DFT results

## Ba3AlO5 (I4/mcm, tetragonal), Y replacing Ba (10-fold site), 1 in 24
HSE06 results
density of states N(E) averaged over approximately E_F ± 0.4 eV: 0.557 states/eV per atom

## ZrWSi (Fmmm, orthorhombic)
AM05 results
density of states N(E) averaged over approximately E_F ± 0.4 eV: 0.470 states/eV per atom

## CaPt7Sb2P2 (I4/mmm, tetragonal), neutral P vacancy defect, 24-atom cell
GGA-PBEsol results
remark: doubtful: the average over energy may be far from the value at the Fermi level itself, and can even change the other way
density of states N(E) averaged over approximately E_F ± 0.4 eV: 0.375 states/eV per atom

## NbPd9Al2 (P4/mmm, tetragonal), Au replacing Pd (site 2 of 4), 1 in 36
GGA-PBEsol results
remark: doubtful
density of states N(E) averaged over approximately E_F ± 0.4 eV: 0.420 states/eV per atom

## Cs2MnFeC6N6 (I4/mmm, tetragonal), B replacing C, 1 in 12
LDA results
density of states N(E) averaged over approximately E_F ± 0.4 eV: 0.246 states/eV per atom
degree of spin polarisation around E_F: -94.47 %
total spin moment m_s of the cell: 3 μB
largest on-site spin moment: 1.442 μB

## HfZrTi2Si8 (Pm), neutral Si vacancy (site 8 of 8), 24-atom cell
r²SCAN results
density of states N(E) averaged over approximately E_F ± 0.4 eV: 0.295 states/eV per atom

## Pd3CuAu4 (Cmmm)
GGA-PBEsol results
density of states N(E) averaged over approximately E_F ± 0.4 eV: 0.569 states/eV per atom
formation energy referenced to the Cmmm phases of Pd3Cu5 and Pd3Au5: -8.440 meV per atom

## CaPd7 (Fm-3m, cubic), Au replacing Pd (next to 12 Pd), 1 in 28
BLYP results
density of states N(E) averaged over approximately E_F ± 0.4 eV: 1.135 states/eV per atom

## Cu2Al3 (P-3m1, trigonal), Pd replacing Cu, 1 in 12
r²SCAN results
density of states N(E) averaged over approximately E_F ± 0.4 eV: 0.237 states/eV per atom

## CoPd3Si4 (Pm), Ni substituting for Co, 1 in 4
HSE06 results
density of states N(E) averaged over approximately E_F ± 0.4 eV: 0.204 states/eV per atom

## Zr6RuIn (R-3), neutral In vacancy, 32-atom cell
optB88-vdW results
density of states N(E) averaged over approximately E_F ± 0.4 eV: 1.051 states/eV per atom

## HfIr2Zn (Fm-3m, cubic)
HSE06 results
remark: doubtful
density of states N(E) averaged over approximately E_F ± 0.4 eV: 0.088 states/eV per atom

## YZnIn2 (P4/mmm)
EV93 results
density of states N(E) averaged over approximately E_F ± 0.4 eV: 0.360 states/eV per atom

## Zr5N5O2 (C2/m, monoclinic), neutral Zr vacancy defect (next to 4 N and 2 O), 36-atom cell
HISS results
remark: doubtful: the average over energy may be far from the value at the Fermi level itself, and can even change the other way
density of states N(E) averaged over approximately E_F ± 0.4 eV: 0.117 states/eV per atom

## anti-ThCr2Si2-type La2BiO2, Sc replacing La, 1 in 10
r2SCAN+rVV10 results
density of states N(E) averaged over approximately E_F ± 0.4 eV: 0.165 states/eV per atom

## YZr4O9 (P1, triclinic), S replacing O (site 4 of 9), 11.1% S
AM05 results
density of states N(E) averaged over approximately E_F ± 0.4 eV: 0.269 states/eV per atom

## LaZnAl (P4/nmm, tetragonal), Y replacing La, 12.5% Y
GGA-PBEsol results
density of states N(E) averaged over approximately E_F ± 0.4 eV: 0.819 states/eV per atom

## La2Ir4CuGa3 (P-4m2, tetragonal)
optB88-vdW results
density of states N(E) averaged over approximately E_F ± 0.4 eV: 0.459 states/eV per atom

## paramelaconite (Cu4O3), Ge replacing Cu (4-fold site), 1 in 16
r²SCAN results
density of states N(E) averaged over approximately E_F ± 0.4 eV: 0.209 states/eV per atom
degree of spin polarisation around E_F: -54.11 %
total spin moment m_s of the cell: 5.031 μB
largest on-site spin moment: 0.556 μB

## Ag3Cl5 (C2/m, monoclinic)
r²SCAN results
density of states N(E) averaged over approximately E_F ± 0.4 eV: 0.380 states/eV per atom

## La8SnSb3Te4 (R-3m, rhombohedral)
GGA-PBEsol results
density of states N(E) averaged over approximately E_F ± 0.4 eV: 0.426 states/eV per atom

## Mn4CrO8 (C2/m, monoclinic)
r2SCAN+rVV10 results
remark: not the ground state
density of states N(E) averaged over approximately E_F ± 0.4 eV: 0.208 states/eV per atom
degree of spin polarisation around E_F: 6.66 %
largest on-site spin moment: 4.190 μB

## YPt2Al3 (P-3m1, trigonal), neutral Y on the Pt site, 54-atom cell
HSE06 results
density of states N(E) averaged over approximately E_F ± 0.4 eV: 0.299 states/eV per atom

## PdZrMoSe6 (Cm, monoclinic)
HSE06 results
density of states N(E) averaged over approximately E_F ± 0.4 eV: 0.167 states/eV per atom

## CaCu2Zn2 (I4/mmm, tetragonal), Ga replacing Zn, 1 in 10
r²SCAN results
density of states N(E) averaged over approximately E_F ± 0.4 eV: 0.419 states/eV per atom

## Ag3Cu4 (I4mm, tetragonal), Zn replacing Cu (site 2 of 4), 12.5% Zn
GGA-PBEsol results
density of states N(E) averaged over approximately E_F ± 0.4 eV: 0.293 states/eV per atom

## Fe5Co3Pt8 (Pm, monoclinic), neutral Co on the Fe site (site 4 of 5), 32-atom cell
SOGGA11 results
density of states N(E) averaged over approximately E_F ± 0.4 eV: 0.999 states/eV per atom
degree of spin polarisation around E_F: -45.13 %
total spin moment m_s of the cell: 44.47 μB
largest on-site spin moment: 2.958 μB

## CaPdIn5 (P4/mmm)
r2SCAN+rVV10 results
density of states N(E) averaged over approximately E_F ± 0.4 eV: 0.320 states/eV per atom

## La2Cu4ZnSi3 (C222, orthorhombic), Pb replacing Si (4-fold site), 1 in 9
HISS results
density of states N(E) averaged over approximately E_F ± 0.4 eV: 0.318 states/eV per atom

## Hf3SSe3Te2 (P3m1, trigonal), Cl replacing S, 1 in 4
optB88-vdW results
density of states N(E) averaged over approximately E_F ± 0.4 eV: 0.272 states/eV per atom

## D019 Fe3Ge, Ni replacing Fe, 1 in 18
HSE06 results
density of states N(E) averaged over approximately E_F ± 0.4 eV: 0.335 states/eV per atom
degree of spin polarisation around E_F: -23.84 %
total spin moment m_s of the cell: 46.71 μB
largest on-site spin moment: 2.942 μB

## CaPt3Si (I4mm, tetragonal)
GGA-PBEsol results
density of states N(E) averaged over approximately E_F ± 0.4 eV: 0.304 states/eV per atom